* AgGaZn5 (space group #123): GGA-PBEsol K_0 80 GPa
* Ba3SiO5 (space group #215): MACE-MPA-0 (machine-learned potential) K_0 70 GPa
* LaSi2TaO8 (space group #119): PET-OMAD-S (machine-learned potential) K_0 192 GPa
* γ-MoC: PET-OMAD-S (machine-learned potential) K_0 324 GPa
* Cu2HgO4 (space group #141): GGA-PBEsol K_0 60 GPa
* SbAuNiSn (space group #156): MACE-MPA-0 (machine-learned potential) K_0 88 GPa
* Y3Lu3Al2O2 (space group Fmmm): MACE-MPA-0 (machine-learned potential) K_0 80 GPa
* B1 InN: GGA-PBEsol K_0 179 GPa [observed: bulk modulus 170 GPa (rocksalt)]
* RbK2LaI6 (space group R3): GGA-PBEsol K_0 9 GPa
* CaO2 (space group #15): PET-OMAD-S (machine-learned potential) K_0 95 GPa
* ordered Mo0.5W2.5Co (space group #115): EAM (force field) K_0 270 GPa
* antiperovskite Sc3AlC: PET-OMAD-S (machine-learned potential) K_0 97 GPa
* Fr2Rb2Ag4Te3Se (space group #8): GGA-PBEsol K_0 28 GPa
* Ti3Sn (space group #223): r²SCAN K_0 122 GPa
* Pt4Ag3 (space group #139): EAM (force field) K_0 159 GPa
* Ag2ZnGeS4 (space group #121): MACE-MPA-0 (machine-learned potential) K_0 57 GPa